compound	symmetry	system	functional	result
Pb5Ge4Si3	P3m1	on the lattice of Sn5Ge4Si3	r2SCAN meta-GGA	average distance from each atom to its closest neighbor 2.551 angstrom; mean bond length between the Pb site and its 4 nearest neighbours 2.713 angstrom
SrMo2Si2C	P4/mmm	+1.2% shear strain between [100] and [001]	r2SCAN meta-GGA	average distance from each atom to its closest neighbor 2.360 angstrom; shortest Si–X distance (X in the first shell) 2.522 angstrom; longest Si bond length in the first coordination shell 2.617 angstrom
InCdAsS	#160	+1.5% uniaxial strain along [0001], other dimensions held	HSE06 hybrid DFT	average distance from each atom to its closest neighbor 2.586 angstrom; shortest As–X distance (X in the first shell) 2.612 angstrom; longest As bond length in the first coordination shell 2.653 angstrom
Cu3Ba2P	#25	on the lattice of Ba2Pd3P	r2SCAN meta-GGA	average distance from each atom to its closest neighbor 2.753 angstrom; first-shell ⟨d⟩ at the Cu site 2.519 angstrom